DFT results

crystal; case; theory; remark; result
vacuum-separated Hf0.5Zr0.5O2 (001) slab containing 4 cation planes and constructed from the non-centrosymmetric orthorhombic structure (space group Pca2_1); polar axis c, Hf and Zr in alternate planes, with 1 × (F⁻ added on the positive face and O replaced by F on the negative face) per 26 Å² cell; r2SCAN+rVV10; not checked against measurements; "polar displacement ratio u_mid/u_bulk (mid-film component along u_bulk) 112 %; abs. IP polar displacement, cations vs. anions, film center 0.032 Å; relative cation–anion displacement at the centre of the film (positive for cations shifted towards the positive surface) 0.325 Å"
vacuum-separated HfO2 (010) slab containing 8 cation planes and constructed from the non-centrosymmetric orthorhombic structure (space group Pca2_1); polar axis c, bare; r2SCAN+rVV10; not checked against measurements; "polar displacement ratio u_mid/u_bulk (mid-film component along u_bulk) 105 %; abs. IP polar displacement, cations vs. anions, film center 0.303 Å; size of the out-of-plane polar shift between the cation and anion sublattices in the middle of the film 0.000 Å"
a free-standing (011) film of 6 cation layers cut from polar orthorhombic (Pca21) ZrO2; polar axis c, with 1 × (OH⁻ added on the positive face and H⁺ added on the negative face) per 38 Å² cell; r2SCAN+rVV10; not checked against measurements; "polar displacement ratio u_mid/u_bulk (mid-film component along u_bulk) 108 %; abs. IP polar displacement, cations vs. anions, film center 0.225 Å; relative cation–anion displacement at the centre of the film (positive for cations shifted towards the positive surface) 0.218 Å"